[WC] ScAl2N3 [I-4m2]: lowest ω_opt(Γ) (< 0 if imaginary) = 206.8 cm-1
[LC-ωPBE] As2Ga4PSb [I-4], under uniaxial strain of -1% in the [110] direction: lowest ω_opt(Γ) (< 0 if imaginary) = 90.24 cm-1
[DFT-HSE06] Ta4W3 [I4/mmm]: lowest ω_opt(Γ) (< 0 if imaginary) = 40.39 cm-1
[DFT-PBEsol] Ba2F6Mg [I4/mmm]: lowest ω_opt(Γ) (< 0 if imaginary) = 74.77 cm-1, relative permittivity ε_r (electronic contribution, averaged over directions) = 2.560, n_avg (long-wavelength limit, mean over directions) = 1.600, birefringence (n_e − n_o) = -0.013
[PET-OMat-S (machine-learned potential)] Cd2GaLiSe4 [I-4]: lowest ω_opt(Γ) (< 0 if imaginary) = 50.30 cm-1
[r2SCAN+D3(BJ)] AsBrSe [P21/m], constrained to the AsSeCl lattice: lowest ω_opt(Γ) (< 0 if imaginary) = 67.32 cm-1
[DFT-PBEsol] Ba2O6SbTl [I4/m]: lowest ω_opt(Γ) (< 0 if imaginary) = 24.04 cm-1
[rVV10] ScGeSe3 [Cmc21], -0.5% biaxial strain in the (010) plane: lowest ω_opt(Γ) (< 0 if imaginary) = 28.70 cm-1